First-principles data

1. Pd₂Pt₅Fe₅, film, in (100) orientation,, ≈12-Å-thick layer with the outermost Fe substituted by Ni, indices in the ordered crystal's lattice basis: GGA-PBEsol density of states within about 0.2 eV of the Fermi level 0.940 states/eV per atom, spin polarisation near the Fermi level -44.11 %, largest spin moment on one atom 3.134 μB
2. YB₂C (#55), (100) face, film thickness 6.7 Å: r²SCAN density of states within about 0.2 eV of the Fermi level 0.150 states/eV per atom
3. CuAgYLa (#99), (110) face, film thickness 10.0 Å: HSE density of states within about 0.2 eV of the Fermi level 0.748 states/eV per atom
4. TiNb (P4/nmm): OFR2 density of states within about 0.2 eV of the Fermi level 1.660 states/eV per atom, mean Fermi velocity 3.257 10⁵ m/s
5. Ga₅Sc₄Ca (#123), (110) face, film thickness 7.1 Å: r2SCAN-L (remark: doubtful) density of states within about 0.2 eV of the Fermi level 0.817 states/eV per atom
6. MoW₂Ta₃, film, in (100) orientation,, ≈8-Å-thick layer with the outermost W substituted by Ru, indices in the ordered crystal's lattice basis: GGA-PBEsol density of states within about 0.2 eV of the Fermi level 0.985 states/eV per atom
7. Pd₅V₄ (#139), (001) face, film thickness 3.7 Å: r²SCAN density of states within about 0.2 eV of the Fermi level 1.108 states/eV per atom
8. In₂Ni₂Mg₃ (#166), (112̄0) face, film thickness 11.2 Å: BEEF-vdW density of states within about 0.2 eV of the Fermi level 0.452 states/eV per atom
9. AgLa₃Mg₂ (#123), (101) face, film thickness 11.0 Å: LDA density of states within about 0.2 eV of the Fermi level 1.207 states/eV per atom
10. Hf4CN (I41md), (110) surface, 8.0 Å film: optB88-vdW density of states within about 0.2 eV of the Fermi level 0.729 states/eV per atom
11. PtSrBaGe (#160), (112̄0) face, film thickness 11.0 Å: mBEEF density of states within about 0.2 eV of the Fermi level 0.808 states/eV per atom
12. HgPt, film, in (110) orientation,, roughly 8 angstroms thick: GGA-PBEsol density of states within about 0.2 eV of the Fermi level 0.349 states/eV per atom
13. Fe₂YBSi (#107): LDA density of states within about 0.2 eV of the Fermi level 0.869 states/eV per atom, spin polarisation near the Fermi level -43.24 %, largest spin moment on one atom 1.543 μB
14. NbCaO₃ (#161), (112̄0) face, film thickness 11.1 Å: GGA-PBEsol density of states within about 0.2 eV of the Fermi level 0.400 states/eV per atom
15. Al₂Co₂Ti (#160), (112̄0) face, film thickness 8.2 Å: GGA-PBEsol (remark: doubtful: the cells may differ in a second way, such as a distortion that only some of them made, so their differences needn't come from the stated change) density of states within about 0.2 eV of the Fermi level 0.995 states/eV per atom, spin polarisation near the Fermi level -12.80 %, largest spin moment on one atom 0.934 μB
16. Bi₃S₄ (#166), 2D sheet, 2 monolayers: r²SCAN density of states within about 0.2 eV of the Fermi level 0.318 states/eV per atom
17. CuPt₅ (#12), (110) face, film thickness 10.7 Å: r2SCAN+SOC density of states within about 0.2 eV of the Fermi level 1.133 states/eV per atom
18. Sn₂Nb (#139), (001) face, film thickness 9.3 Å: r²SCAN density of states within about 0.2 eV of the Fermi level 0.557 states/eV per atom
19. Ta2WCu, (110) film, about 9 Å thick, with Ag for the outermost Cu: GGA-PBEsol density of states within about 0.2 eV of the Fermi level 0.859 states/eV per atom
20. Rh₄RuHf₅ (#123): GGA-PBEsol density of states within about 0.2 eV of the Fermi level 0.740 states/eV per atom, elastic constant C11 208.4 GPa, elastic constant C12 215.3 GPa, elastic constant C13 170.9 GPa, elastic constant C33 250.3 GPa, elastic constant C44 62.19 GPa
21. In₂Ag₃La (#194), (101̄0) face, film thickness 12.4 Å: vdW-DF3-opt1 (remark: doubtful) density of states within about 0.2 eV of the Fermi level 0.504 states/eV per atom
22. CuRuCaSi₂, film, in (100) orientation,, t ≈ 8 Å, outermost Ca atoms replaced with Sr: HSE12s density of states within about 0.2 eV of the Fermi level 0.438 states/eV per atom
23. NbHf₂Te₆ (#12), 2D sheet, 1 ML: HISS density of states within about 0.2 eV of the Fermi level 0.354 states/eV per atom
24. Sr2MgZn (R3m): GGA-PBEsol density of states within about 0.2 eV of the Fermi level 1.037 states/eV per atom, mean Fermi velocity 3.631 10⁵ m/s